compound & space group & system & functional & remark & result \\
\hline
zinc-blende Si$_{0.5}$Ge$_{0.5}$ & F$\bar{4}$3m, cubic & manganese-for-silicon substitution (Mn$_\text{Si}$), alloy with ordered site occupancy, spin-only moment 4 μ_B at charge state -1, 5 μ_B at charge state -2 & HISS & from an extrapolated curve; such barriers missed their lab check, and real ones can be far lower & E$_b$,p (classical, CC diagram, q = -2 before capture) 1.18 eV \\
monoclinic hafnium oxide & P2$_1$/c, monoclinic & interstitial fluorine (F$_\text{i}$), M$_{tot}$ = 2 μ_B at q = +1, M$_{tot}$ = 1 μ_B at q = 0, metastable state at q = 0 & HISS & the same atoms are lower as another defect; from an extrapolated curve; such barriers missed their lab check, and real ones can be far lower & electron capture barrier E$_b$ (classical, CCD, initial charge state q = +1) 2.09 eV; electron capture barrier from Marcus theory (initial charge state +1) 2.23 eV \\
diamond cubic Si & Fd-3m & interstitial Ir, net spin 1 μB at charge 0 and 0 μB at charge -1 & DD-r2SCAN & from an extrapolated curve; such barriers missed their lab check, and real ones can be far lower & E$_b$,p (classical, CC diagram, q = -1 before capture) 0.38 eV \\
alpha-gallium nitride & - & scandium–vacancy defect pair (Sc$_\text{Ga}$–V$_\text{Ga}$), M$_{tot}$ = 1 μ_B at q = -2, M$_{tot}$ = 0 μ_B at q = -3 & DD-r2SCAN & such barriers missed their lab check, and real ones can be far lower & electron capture barrier E$_b$ (classical, CCD, initial charge state q = -2) 0.11 eV; electron capture barrier from Marcus theory (initial charge state -2) 0.13 eV; hole capture barrier from Marcus theory (initial charge state -3) 1.27 eV \\
β-Si3N4 & P63/m & interstitial Si, net spin 0 μB at charge 0 and 1 μB at charge -1 & r²SCAN & the spin is unsure; a lower electronic state was found; one vibration describes it poorly; from an extrapolated curve; such barriers missed their lab check, and real ones can be far lower & electron capture barrier E$_b$ (classical, CCD, initial charge state q = 0) 0.01 eV \\
hexagonal lanthanum oxide & - & lanthanum vacancy (V$_\text{La}$), M$_{tot}$ = 1 μ_B at q = 0, M$_{tot}$ = 0 μ_B at q = -1, metastable state at q = -1 & DD-r2SCAN & the same atoms are lower as another defect; the host also self-traps holes; from an extrapolated curve; such barriers missed their lab check, and real ones can be far lower & E$_b$,p (classical, CC diagram, q = -1 before capture) 0.00 eV; hole capture barrier from Marcus theory (initial charge state -1) 0.00 eV \\
β-gallium oxide & C2/m, monoclinic & gallium interstitial (Ga$_\text{i}$), M$_{tot}$ = 1 μ_B at q = +2, M$_{tot}$ = 0 μ_B at q = +1 & HISS & one charge is never the lowest (negative U); the host also self-traps holes; such barriers missed their lab check, and real ones can be far lower & E$_b$,p (classical, CC diagram, q = +1 before capture) 1.82 eV; hole capture barrier from Marcus theory (initial charge state +1) 1.49 eV \\
low quartz (silica) & - & silicon vacancy (V$_\text{Si}$), M$_{tot}$ = 1 μ_B at q = -3, M$_{tot}$ = 0 μ_B at q = -4, metastable state at q = -4 & DD-r2SCAN & an unsure charge correction; one vibration describes it poorly; the carrier changes its orbital on the way; such barriers missed their lab check, and real ones can be far lower & electron capture barrier E$_b$ (classical, CCD, initial charge state q = -3) 0.97 eV; electron capture barrier from Marcus theory (initial charge state -3) 0.45 eV \\
zinc-blende gallium arsenide & F$\bar{4}$3m, cubic & manganese-for-gallium substitution (Mn$_\text{Ga}$), M$_{tot}$ = 4 μ_B at q = 0, M$_{tot}$ = 5 μ_B at q = -1 & HSE06 & depends on the cell's size; from an extrapolated curve; such barriers missed their lab check, and real ones can be far lower & E$_b$,p (classical, CC diagram, q = -1 before capture) 0.06 eV \\
monoclinic ordered Hf$_{0.5}$Zr$_{0.5}$O$_2$ & Pc, monoclinic & magnesium-for-hafnium substitution (Mg$_\text{Hf}$), M$_{tot}$ = 0 μ_B at q = 0, M$_{tot}$ = 1 μ_B at q = -1 & r²SCAN & the same atoms are lower as another defect; one charge is never the lowest (negative U); one vibration describes it poorly; from an extrapolated curve; such barriers missed their lab check, and real ones can be far lower & electron capture barrier E$_b$ (classical, CCD, initial charge state q = 0) 0.01 eV \\
4H-silicon carbide & P6$_3$mc, hexagonal & interstitial iridium (Ir$_\text{i}$), M$_{tot}$ = 1 μ_B at q = +2, M$_{tot}$ = 0 μ_B at q = +1, metastable state at q = +1 & DD-r2SCAN & one charge is never the lowest (negative U); a lower electronic state was found; such barriers missed their lab check, and real ones can be far lower & E$_b$,p (classical, CC diagram, q = +1 before capture) 0.76 eV; hole capture barrier from Marcus theory (initial charge state +1) 0.37 eV \\
InGaZnO4 & P2/m & interstitial N, with its cations ordered, net spin 0 μB at charge +3 and 1 μB at charge +2 & HISS & an unsure charge correction; such barriers missed their lab check, and real ones can be far lower & electron capture barrier E$_b$ (classical, CCD, initial charge state q = +3) 0.17 eV; electron capture barrier from Marcus theory (initial charge state +3) 0.19 eV; E$_b$,p (classical, CC diagram, q = +2 before capture) 0.01 eV; hole capture barrier from Marcus theory (initial charge state +2) 0.01 eV \\
monoclinic ZrO2 & P21/c & Si on Zr's site, net spin 1 μB at charge +1 and 0 μB at charge 0, in a metastable form at charge 0 & DD-r2SCAN & it has rearranged away from the named sites; the carrier changes its orbital on the way; such barriers missed their lab check, and real ones can be far lower & electron capture barrier E$_b$ (classical, CCD, initial charge state q = +1) 1.73 eV; electron capture barrier from Marcus theory (initial charge state +1) 1.61 eV \\
c-indium oxide & - & chromium-for-indium substitution (Cr$_\text{In}$), 6-coordinate In site, mean In–O bond length 2.19 Å, spin-only moments 1 μB (charge +2) and 2 μB (charge +1) & DD-r2SCAN & such barriers missed their lab check, and real ones can be far lower & electron capture barrier E$_b$ (classical, CCD, initial charge state q = +2) 0.38 eV \\
orthorhombic disilicon dinitride oxide & Cmc2$_1$, orthorhombic & aluminum-for-silicon substitution (Al$_\text{Si}$), M$_{tot}$ = 1 μ_B at q = 0, M$_{tot}$ = 0 μ_B at q = -1 & DD-r2SCAN & the carrier changes its orbital on the way; from an extrapolated curve; such barriers missed their lab check, and real ones can be far lower & E$_b$,p (classical, CC diagram, q = -1 before capture) 0.09 eV \\
diamond-cubic Ge & Fd-3m & Co on Ge's site, net spin 2 μB at charge -1 and 3 μB at charge -2 & r²SCAN & depends on the cell's size; the carrier changes its orbital on the way; this level is far from its measurements; from an extrapolated curve; such barriers missed their lab check, and real ones can be far lower & E$_b$,p (classical, CC diagram, q = -2 before capture) 1.04 eV \\
α-alumina & - & interstitial carbon (C$_\text{i}$), M$_{tot}$ = 0 μ_B at q = +4, M$_{tot}$ = 1 μ_B at q = +3, metastable state at q = +3 & HISS & the same atoms are lower as another defect; an unsure charge correction; from an extrapolated curve; such barriers missed their lab check, and real ones can be far lower & electron capture barrier E$_b$ (classical, CCD, initial charge state q = +4) 0.07 eV; electron capture barrier from Marcus theory (initial charge state +4) 0.06 eV; hole capture barrier from Marcus theory (initial charge state +3) 2.47 eV \\
wurtzite ZnO & P63mc & N on O's site, net spin 2 μB at charge +3 and 1 μB at charge +2 & r²SCAN & one charge is never the lowest (negative U); one charge would lose its carrier to a band; from an extrapolated curve; such barriers missed their lab check, and real ones can be far lower & electron capture barrier E$_b$ (classical, CCD, initial charge state q = +3) 0.02 eV; electron capture barrier from Marcus theory (initial charge state +3) 0.04 eV; hole capture barrier from Marcus theory (initial charge state +2) 0.30 eV \\
hafnon (hafnium silicate) & - & hafnium vacancy (V$_\text{Hf}$), M$_{tot}$ = 2 μ_B at q = +2, M$_{tot}$ = 1 μ_B at q = +1, metastable state at q = +1 & HSE06 & from an extrapolated curve; such barriers missed their lab check, and real ones can be far lower & E$_b$,p (classical, CC diagram, q = +1 before capture) 0.06 eV; hole capture barrier from Marcus theory (initial charge state +1) 0.05 eV \\